With r2SCAN+rVV10, we obtain for the removal of one surface atom as H2O(g) on initially bare amorphous HfO₂ surface at an adsorbed HCl coverage of 15.1 nm⁻² (cell area 1.20 nm²) (remark: not checked against measurements; a rebuilt layer, which a real surface needn't reach; an upper bound; one patch of a glass that a learned potential made) an energy of removal at the most favourable site found, using surface ligands where any are needed of 1.50 eV.